DFT results

rev-vdW-DF2 run on reaction Rh(acac)(cod)* → Rh(CH3C(O)CHC(CH2)O)(cod)* + H* on Rh(211) precovered with 7.3 CO per nm², 1.78 nm² cell, acac: acetylacetonate, cod: 1,5-cyclooctadiene (remark: the barrier may be too high, as the path starts above the reactants' lowest state) finished: length of the breaking C-H bond in the transition state = 1.47 Å, ν_imag of the transition state (magnitude, slab frozen) = 844 cm-1, net QTAIM charge on the adsorbate in the transition state = 0.25 e, zero-point vibrational energy correction to the forward reaction barrier = -0.14 eV